Calculations on Sr2Cu(BO3)2 [C2/m] with r2SCAN yield a formation energy of -2.6 eV per atom.
Calculations on Pt7Si2Zr [I4/mmm, no. 139] with r2SCAN yield an absorption cross section per particle volume (C_abs/V) for a small sphere immersed in water, 400 to 700 nm of 10 μm²/μm³ and an absorption cross section per particle volume (C_abs/V) for a small sphere immersed in water, 700 to 1350 nm of 4.5 μm²/μm³.
Calculations on CoMn5O12 [C2/m] with r²SCAN+U+rVV10 yield a stiffness coefficient c44 of 12.7 GPa, a stiffness coefficient c55 of 12.7 GPa, a stiffness coefficient c66 of 149 GPa, a stiffness coefficient c15 of -5.3 GPa, a stiffness coefficient c25 of 5.3 GPa and a stiffness coefficient c35 of 0.0 GPa.
With HSE06, we obtain for ReI3 (rhenium triiodide) [P2_1/m, no. 11] a calculated band gap of 1.3 eV.
Calculations on CaMg11Ag [C2/m] with r2SCAN yield an imaginary dielectric function ε_2 (interband only) at 3 eV of 4.1 and an imaginary dielectric function ε_2 (interband only) at 5 eV of 1.1.
Calculations on AgSb2Sr2 [C2/m, no. 12] with r²SCAN+rVV10 yield an electric field gradient V_zz at Ag of 14.9 ×10²¹ V/m² and an EFG asymmetry parameter η at the Ag site of 0.26.
Calculations on In8Sn [I4/mmm, no. 139] with r2SCAN yield an imaginary dielectric function ε_2 (interband only) at 0.5 eV of 99, an imaginary dielectric function ε_2 (interband only) at 0.75 eV of 44, an imaginary dielectric function ε_2 (interband only) at 1 eV of 44, an imaginary dielectric function ε_2 (interband only) at 1.25 eV of 48, an imaginary dielectric function ε_2 (interband only) at 1.5 eV of 35 and an imaginary dielectric function ε_2 (interband only) at 2 eV of 16.
Calculations on ordered Cs0.5Li0.5Te [I-42d, no. 122] with r²SCAN+rVV10 yield an electron occupation of the 5p subshell per cesium atom of 6.0, an occupied Cs 5p band centre relative to E_F of -8.71 eV, an electron occupation of the 5s subshell per tellurium atom of 1.8, an occupied Te 5s band centre relative to E_F of -10.60 eV, an electron occupation of the 5p subshell per tellurium atom of 4.7 and an occupied Te 5p band centre relative to E_F of -1.95 eV.
Calculations on C7H10N6O8S [P-1, no. 2] with r²SCAN+rVV10 shifted to the HSE06 gap yield a refractive index at 589 nm for light polarized at 23° to a of 1.58, a n (λ = 589 nm, E at 8° to b) of 2.16 and a n (λ = 589 nm, E at 37° to c) of 2.33.
With r2SCAN, we obtain for CuTi2Zn6 [Cmmm, no. 65] an electric field gradient V_zz at Ti of -3.12 ×10²¹ V/m², an EFG asymmetry parameter η at the Ti site of 0.87, an absolute value of the nuclear quadrupole coupling constant of titanium of 18.6 MHz, a highest Ti NQR frequency of 3.66 MHz, an electric field gradient V_zz at Cu of -0.74 ×10²¹ V/m² and an EFG asymmetry parameter η at the Cu site of 0.54.
Calculations on BaMg2O7Sn2 [I4/mmm, no. 139] with r2SCAN yield an ab-plane effective electron mass of 0.30 mₑ and a c-axis electron effective mass of 0.41 mₑ.
In the lab, Sr3Sn2S7 (orthorhombic, Cmc21) shows a density of 4.31 g/cm³ (X-ray density). Calculations on Sr3Sn2S7 [Pbam] with r2SCAN yield a rigidity modulus of 27.1 GPa, a modulus of elasticity of 67.9 GPa, a Poisson coefficient of 0.25, a density of 4.05 g cm⁻³, an incompressibility K of 46.0 GPa and a Ranganathan–Ostoja-Starzewski anisotropy index of 0.08.
Calculations on PSe2 [C2/m, no. 12] with r²SCAN+rVV10 yield an effective electron mass in the b direction of 0.20 mₑ, an electron effective mass at 11° from the a axis of 0.33 mₑ and a m_e* (11° from c*) of 1.2 mₑ.
With r2SCAN, we obtain for AuCaYZn [F-43m, no. 216] an average Bader volume per Ca atom of 13.6 Å^3, an average Bader volume per Y atom of 17.2 Å^3, an average Bader volume per Au atom of 34.5 Å^3 and an average Bader volume per Zn atom of 26.6 Å^3.
With HSE06, we obtain for magnetoplumbite-type Cr9Ga3O19Sr a calculated direct band gap of 3.73 eV.
With r2SCAN, we obtain for CLa2NiPt [P4/mmm, no. 123] an average Bader volume per La atom of 21.1 Å^3, an average Bader volume per Ni atom of 16.4 Å^3, an average Bader volume per Pt atom of 30.3 Å^3 and an average Bader volume per C atom of 13.1 Å^3.
Calculations on Tl2Ag2NpS4 [C2/m] with r2SCAN yield an electron occupation of the 6s subshell per thallium atom of 1.9, an occupied Tl 6s band centre relative to the VBM of -4.66 eV, an electron occupation of the 6p subshell per thallium atom of 0.9, an electron occupation of the 4d subshell per silver atom of 9.7, an occupied Ag 4d band centre relative to the VBM of -3.85 eV and an electron occupation of the 6d subshell per neptunium atom of 2.3.
Calculations on Ag3Al4La2Mg [P-4m2, no. 115] with r2SCAN yield an imaginary dielectric function ε_2 (interband only) at 3 eV of 9.2 and an imaginary dielectric function ε_2 (interband only) at 5 eV of 7.0.
Calculations on IrLa2Sn4 [Amm2, no. 38] with r2SCAN yield an electron occupation of the 5s subshell per tin atom of 1.4, an occupied Sn 5s band centre relative to E_F of -7.40 eV, an electron occupation of the 5p subshell per tin atom of 2.6 and an occupied Sn 5p band centre relative to E_F of -2.52 eV.
With HSE06, we obtain for Li2O15V6 [C2/m, no. 12] a calculated band gap of 0.0 eV.
With r2SCAN, we obtain for Al5Ba4SnSr [P-6m2, no. 187] a formation energy of -0.4 eV per atom.
With HSE06, we obtain for AlCa10O50Si10TaTi8 [P-1, no. 2] a calculated band gap of 4.5 eV.
With r2SCAN, we obtain for Fe2Pd [Fd-3m, no. 227] an imaginary dielectric function ε_2 (interband only) at 3 eV of 21 and an imaginary dielectric function ε_2 (interband only) at 5 eV of 6.3.
Calculations on As2P [Cm] with r²SCAN+rVV10 yield a stiffness coefficient c11 of 43.4 GPa, a stiffness coefficient c12 of 9.3 GPa, a stiffness coefficient c13 of 6.7 GPa, a stiffness coefficient c22 of 145 GPa, a stiffness coefficient c23 of 32.9 GPa and a stiffness coefficient c33 of 49.3 GPa.